{"compound": "CoNiCu4(11-20) surface", "space_group": "P3m1, No. 156", "system": "3.7-Å-thick slab", "method": "HSE06 hybrid DFT", "remark": "doubtful: it includes the strain energy of another functional's geometry", "surface energy σ [J/m²]": 1.53}
{"compound": "Sc3AlO", "space_group": "Pm-3m, No. 221", "system": "Ga_Al, site fraction 1/8", "method": "BEEF-vdW", "electronic density of states near the Fermi level (within about 0.4 eV) [states/eV per atom]": 0.677}
{"compound": "ordered Hf0.2Ti0.8C", "space_group": "I4/m, No. 87", "method": "DFT (PBEsol)", "bulk modulus K [GPa]": 260}
{"compound": "TaPd8(100) surface", "space_group": "I4/mmm, No. 139", "system": "16.5-Å-thick slab", "method": "r2SCAN+SOC", "electronic density of states near the Fermi level (within about 0.2 eV) [states/eV per atom]": 0.785}
{"compound": "Mn2Ir2Ni5", "space_group": "C2/m, No. 12", "method": "DFT (PBEsol)", "mean atomic volume [Å³/atom]": 11.5}
{"compound": "chalcopyrite ZnGeAs2", "system": "Te_As, site fraction 1/16", "method": "r2SCAN meta-GGA", "unit-cell parameter a [Å]": 5.725, "c-axis lattice parameter [Å]": 11.30, "avg. dopant–NN distance (4 neighbors) [Å]": 2.678, "lattice volume change on a per-atom basis [%]": 2.755}
{"compound": "zircon GdVO4(100) surface", "system": "10.8-Å-thick slab", "method": "r2SCAN meta-GGA", "electron affinity (EA) [eV]": 4.41}
{"compound": "Mg2La4Ir5RhGa8", "space_group": "I-42m, No. 121", "method": "r2SCAN meta-GGA", "volumetric mass density [g/cc]": 9.422, "average distance from each atom to its closest neighbor [Å]": 2.690, "unit-cell parameter a [Å]": 5.938, "c-axis lattice parameter [Å]": 22.25, "average distance from Ir to its 5 nearest neighbors [Å]": 2.574, "average distance from Rh to its 5 nearest neighbors [Å]": 2.709}
{"compound": "Hf2TiGe2", "space_group": "P4/mbm, No. 127", "method": "DFT (PBEsol)", "electronic density of states near the Fermi level (within about 0.4 eV) [states/eV per atom]": 0.775, "shear modulus (VRH average) [GPa]": 94.35, "Hill-averaged Young's modulus [GPa]": 232.8, "C11 [GPa]": 267.1, "C12 [GPa]": 77.26, "C13 [GPa]": 99.56}
{"compound": "CrMnFeGa", "space_group": "F-43m, No. 216", "system": "W_Mn, site fraction 1/8", "method": "r2SCAN meta-GGA", "electronic density of states near the Fermi level (within about 0.4 eV) [states/eV per atom]": 0.773}
{"compound": "Y4ScS4", "space_group": "I4/m, No. 87", "method": "vdW-DF-cx", "theoretical E_gap [eV]": 0.00}
{"compound": "CaAg2SnS4", "space_group": "I-42m, No. 121", "method": "optB88-vdW", "electron band mass [m_e]": 0.21}
{"compound": "Ba2PI", "space_group": "R-3m", "system": "neutral P vacancy, 28-atom cell", "method": "TM", "theoretical largest energy gap near the Fermi level [eV]": 0.953, "theoretical ε(lowest unoccupied) − ε(highest occupied) [eV]": 0.000}
{"compound": "MgCu2SiS2Se2", "space_group": "Fmm2", "method": "MACE-MPA-0 (machine-learned potential)", "formation energy per atom [eV/atom]": -0.62}
{"compound": "TiMo3(010) surface", "space_group": "Cmmm, No. 65", "system": "11.2-Å-thick slab", "method": "PET-OMAD-S (machine-learned potential)", "surface energy σ [J/m²]": 2.66}
{"compound": "D1a WNi4", "method": "DFT-LDA", "electronic density of states near the Fermi level (within about 0.4 eV) [states/eV per atom]": 0.994}
{"compound": "Li2EuGeS4(100) surface", "space_group": "I-42m, No. 121", "system": "16.2-Å-thick slab", "method": "HSE06 hybrid DFT", "electron affinity (EA) [eV]": 4.13}
{"compound": "BaRuP", "space_group": "P4/nmm, No. 129", "method": "DFT (PBEsol)", "mean atomic volume [Å³/atom]": 26.2}
{"compound": "CaSiO3", "space_group": "Cmcm, No. 63", "experimental value": "CaSiO3 (perovskite, Pm-3m): bulk modulus 246 GPa (third-order Birch-Murnaghan fit, X-ray diffraction compression)", "method": "MACE-MPA-0 (machine-learned potential)", "bulk modulus K [GPa]": 187}
{"compound": "Zr4PtAg", "space_group": "P4/mmm, No. 123", "system": "Zr_Ag^{0}, supercell size: 24 atoms", "method": "HSE06 hybrid DFT", "electronic density of states near the Fermi level (within about 0.4 eV) [states/eV per atom]": 0.622}
{"compound": "Hg3HfS2Cl6", "space_group": "P21/c, No. 14", "system": "Te_Cl (site 2 of 3), site fraction 1/24", "method": "r2SCAN meta-GGA", "M_tot per cell [μB]": 1.005, "maximum atom-resolved spin moment [μB]": 0.407}
{"compound": "UNi4Zn", "space_group": "F-43m", "system": "neutral U vacancy, 24-atom cell, from the pure elements", "method": "rMS-RPBEl", "remark": "doubtful: it includes the strain energy of another functional's geometry", "ΔEf [eV]": 2.36}
{"compound": "Pd6Ag2Cu3", "space_group": "R-3m, No. 166", "system": "Cd_Pd (next to 3 Ag and 9 Pd), x_Cd = 5.56%", "method": "r2SCAN-L", "electronic density of states near the Fermi level (within about 0.4 eV) [states/eV per atom]": 0.587}
{"compound": "WPd4(10-11) surface", "space_group": "R-3m, No. 166", "system": "9.5-Å-thick slab", "method": "r2SCAN meta-GGA", "average distance from each atom to its closest neighbor [Å]": 2.675, "separation of the film's two opposite outermost atomic planes [Å]": 9.010, "closest atom–atom distance [Å]": 2.610}
{"compound": "Nb2Cu(101) surface", "space_group": "I4/mcm, No. 140", "system": "7.6-Å-thick slab", "method": "r2SCAN meta-GGA", "electronic density of states near the Fermi level (within about 0.2 eV) [states/eV per atom]": 1.198}
{"compound": "Nb3CN2(001) surface", "space_group": "Immm, No. 71", "system": "18.8-Å-thick slab", "method": "AM05", "workfunction [eV]": 3.00}
{"compound": "orthorhombic YFeO3", "space_group": "Pnma, No. 62", "method": "MS-B86bl", "remark": "doubtful: it includes the strain energy of another functional's geometry", "formation energy per atom [eV/atom]": -2.33}
{"compound": "Pd", "space_group": "Fm-3m", "system": "(111) surface, 17.9 Å film", "experimental value": "Pd (fcc, Fm-3m): mean surface energy 2.1 J/m²", "method": "r2SCAN meta-GGA", "surface energy σ [J/m²]": 1.53}
{"compound": "Pt4Ni3Ga(100) surface", "space_group": "I4/mmm, No. 139", "system": "9.6-Å-thick slab", "method": "DFT (PBEsol)", "electronic density of states near the Fermi level (within about 0.2 eV) [states/eV per atom]": 1.319, "spin polarization near EF [%]": -47.07, "maximum atom-resolved spin moment [μB]": 0.764}
{"compound": "AlCl3", "system": "Zn_Al in a sheet, site fraction 1/8", "method": "DFT-LDA", "workfunction [eV]": 7.90}
{"compound": "Pt5Al(110) surface", "space_group": "P4/mmm, No. 123", "system": "9.8-Å-thick slab", "method": "DFT (PBEsol)", "surface energy σ [J/m²]": 2.03}
{"compound": "CoVS3", "space_group": "P21/m", "method": "SevenNet-0 (machine-learned potential)", "mean atomic volume [Å³/atom]": 15.1}